r2SCAN gives K3VO3Se (R3c) an average volume per atom of 22.3 A^3/atom.
r2SCAN predicts that Al₂La₈Pd (C2/m) has an average volume per atom of 31.0 A^3/atom.